| compound | symmetry | theory | calculated smallest direct band-gap energy Eg,dir [eV] | bandgap calculated with spin–orbit coupling (SOC) [eV] |
|---|---|---|---|---|
| PtSc₆Cl₁₀ | P-1, triclinic | HSE | 1.36 | 1.15 |